{"formula": "Heusler VMn2Al", "sg": "Fm-3m", "xc": "MACE-MPA-0 (machine-learned potential)", "min. optical phonon freq. at Γ (imag. as negative) [cm^-1]": 211.4}
{"formula": "Sn2Ge3Si3", "sg": "P3m1", "case": "at 2 GPa", "xc": "GFN1-xTB (tight binding)", "min. optical phonon freq. at Γ (imag. as negative) [cm^-1]": 22.74}
{"formula": "YScInN3", "sg": "P3m1", "xc": "r2SCAN", "min. optical phonon freq. at Γ (imag. as negative) [cm^-1]": 106.2}
{"formula": "SnGeSi8C10", "sg": "No. 160", "xc": "PET-MAD-S 1.6 (machine-learned potential)", "min. optical phonon freq. at Γ (imag. as negative) [cm^-1]": 62.80}
{"formula": "Pb2SnCrS6", "sg": "No. 38", "xc": "MACE-MPA-0 (machine-learned potential)", "min. optical phonon freq. at Γ (imag. as negative) [cm^-1]": -50.83}
{"formula": "ZnSc2O4", "sg": "Fd-3m", "xc": "rigid-ion Morse (force field)", "min. optical phonon freq. at Γ (imag. as negative) [cm^-1]": 177.5}
{"formula": "WO3", "sg": "No. 63", "xc": "MACE-MPA-0 (machine-learned potential)", "min. optical phonon freq. at Γ (imag. as negative) [cm^-1]": -47.42}
{"formula": "PtAgCu4", "sg": "No. 6", "xc": "SevenNet-l3i5 (machine-learned potential)", "min. optical phonon freq. at Γ (imag. as negative) [cm^-1]": 48.38}
{"formula": "2H-CuAlO2", "sg": "P63/mmc", "case": "-3.6% biaxial strain in the (0001) plane", "xc": "PBE", "min. optical phonon freq. at Γ (imag. as negative) [cm^-1]": 77.01}
{"formula": "Li4CaSe2I2", "sg": "P4/mmm", "xc": "PBEsol", "min. optical phonon freq. at Γ (imag. as negative) [cm^-1]": 33.74, "average electronic part of the relative permittivity": 4.210, "polarization-averaged long-wavelength refractive index": 2.052, "refractive index difference ne − no": 0.046}
{"formula": "ZrSiO4", "sg": "No. 216", "xc": "PBEsol", "min. optical phonon freq. at Γ (imag. as negative) [cm^-1]": 49.30}
{"formula": "CdZn5SeTe5", "sg": "No. 156", "xc": "SevenNet-l3i5 (machine-learned potential)", "min. optical phonon freq. at Γ (imag. as negative) [cm^-1]": 22.62}